SevenNet-0+D3(BJ) (machine-learned potential) run on H2MgHgO2F2 in Pm finished: polycrystalline shear modulus in the Voigt-Reuss-Hill approximation = 21.60 GPa, Hill Young's modulus E_H = 59.32 GPa, largest normal-mode wavenumber at the simulation cell's Brillouin-zone center = 3472 cm^-1, Poisson's ratio (Voigt–Reuss–Hill average) = 0.373, v_L (polycrystal) = 4.311 km/s, polycrystalline transverse sound velocity = 1.940 km/s
DFT-PBEsol run on Al₂AsGaP₂ in Cm, neutral Ga self-interstitial (Gaᵢ), 36-atom cell, from the pure elements finished: ΔE_f = 2.98 eV
PET-OMat-S (machine-learned potential) run on Ta2NbRu2Cu in P4mm (remark: doubtful: it relaxed to a cell whose proportions differ from the given one's by over 8%) finished: polycrystalline shear modulus in the Voigt-Reuss-Hill approximation = 55.33 GPa, Hill Young's modulus E_H = 152.9 GPa, single-crystal elastic constant C11 = 268.5 GPa, single-crystal elastic constant C12 = 193.9 GPa, single-crystal elastic constant C13 = 196.0 GPa, single-crystal elastic constant C33 = 232.2 GPa
DFT-PBEsol run on Ni₂O₇Y₂ in Fd3̄m, N incorporated on the O sublattice (N_O) (next to 2 Ni), 1 in 28 (remark: doubtful: the cell isn't fully relaxed) finished: net spin magnetization integrated over the cell = 1 μ_B, largest local spin magnetic moment μ_spin = 0.576 μ_B
vdW-DF3-opt2 run on RbCaSb in P4/nmm, (100) surface, 13.3 Å film finished: ionisation energy = 3.70 eV
r²SCAN+rVV10 run on CrCs₂Cu₂Te₄ in C2/m finished: electronic DOS in a window of about ±0.4 eV centered on the Fermi energy = 0.363 states/eV per atom, spin polarization P close to the Fermi level = 12.27 %, largest local spin magnetic moment μ_spin = 3.312 μ_B
EAM (force field) run on AgW₃ in Immm (remark: doubtful: it relaxed to a cell whose proportions differ from the given one's by over 8%) finished: bulk modulus B = 274 GPa
DFT (r2SCAN) run on CuGaY₂(110) surface in P4/mmm, 7.3 Å film finished: γ_surf = 1.13 J/m^2